Calculated properties

V_Au[0] (site 1 of 5) in tetragonal Au12Ag3Zn (P4/mmm) (32 atoms per supercell, pure elements as reference) was studied in r²SCAN+SOC, where its formation enthalpy equals 0.7 eV.